Calculated properties

[r2SCAN+U] Mn2NiO24P6V3 [R3]: opposite-spin valence band edge below the VBM = 0.21 eV, conduction band edge splitting ΔE_c between spin channels = 0.00 eV
[r2SCAN+U] NiO12Pu3Tl2 [P-1]: opposite-spin valence band edge below the VBM = 0.31 eV, conduction band edge splitting ΔE_c between spin channels = 0.33 eV
[r2SCAN+U+rVV10] Cl8Fe2SnTl [P1]: opposite-spin valence band edge below the VBM = 0.57 eV, conduction band edge splitting ΔE_c between spin channels = 1.59 eV
[r2SCAN+rVV10] AlCrS3 [Cmc21]: opposite-spin valence band edge below the VBM = 0.09 eV, conduction band edge splitting ΔE_c between spin channels = 0.65 eV